Calculated properties

Ag$_2$AlF$_5$ in Cmcm, No. 63 by r²SCAN shifted to the HSE06 gap => refractive index in the long-wavelength limit 1.56, ε$_∞$ 2.43, refractive index at 589 nm 1.58, Δn (long-wavelength limit) 0.060, birefringence at 589 nm 0.071, Abbe value 39
FeB2 in Pnma by r²SCAN shifted to the HSE06 gap => refractive index in the long-wavelength limit 4.87, ε$_∞$ 23.7, refractive index at 589 nm 6.92, Δn (long-wavelength limit) 0.391, birefringence at 589 nm 2.890, absorption threshold for vertical transitions at α = 1 μm⁻¹ 1.40 eV
LiLa$_2$ReO$_6$ in P2$_1$/c, No. 14 by r²SCAN shifted to the HSE06 gap => refractive index in the long-wavelength limit 2.31, ε$_∞$ 5.31, refractive index at 589 nm 2.03, Δn (long-wavelength limit) 0.117, birefringence at 589 nm 0.672, absorption threshold for vertical transitions at α = 1 μm⁻¹ 1.65 eV
C$_{24}$H$_{20}$Cl$_2$N$_4$ in P-1, No. 2 by r²SCAN+rVV10 shifted to the HSE06 gap => refractive index in the long-wavelength limit 1.92, ε$_∞$ 3.67, refractive index at 589 nm 2.02, Δn (long-wavelength limit) 0.668, birefringence at 589 nm 0.832, Abbe value 11
CdMnCl$_4$ in R-3m, No. 166 by r²SCAN+U+rVV10 shifted to the HSE06 gap => refractive index in the long-wavelength limit 1.83, ε$_∞$ 3.35, refractive index at 589 nm 1.86, Δn (long-wavelength limit) 0.040, birefringence at 589 nm 0.043, Abbe value 39
CaAcSnN$_3$ in Pmmn, No. 59 by r²SCAN shifted to the HSE06 gap => refractive index in the long-wavelength limit 2.54, ε$_∞$ 6.43, refractive index at 589 nm 2.79, Δn (long-wavelength limit) 0.126, birefringence at 589 nm 0.524, absorption threshold for vertical transitions at α = 1 μm⁻¹ 1.67 eV
Y$_2$Se$_2$S in C2/m, No. 12 by r²SCAN+rVV10 shifted to the HSE06 gap => refractive index in the long-wavelength limit 2.45, ε$_∞$ 6.00, refractive index at 589 nm 2.65, Δn (long-wavelength limit) 0.038, birefringence at 589 nm 0.083, absorption threshold for vertical transitions at α = 1 μm⁻¹ 2.79 eV
ZnScMo3O8 in Cc by r²SCAN+U shifted to the HSE06 gap => refractive index in the long-wavelength limit 2.30, ε$_∞$ 5.31, refractive index at 589 nm 2.29, Δn (long-wavelength limit) 0.260, birefringence at 589 nm 0.190, absorption threshold for vertical transitions at α = 1 μm⁻¹ 1.66 eV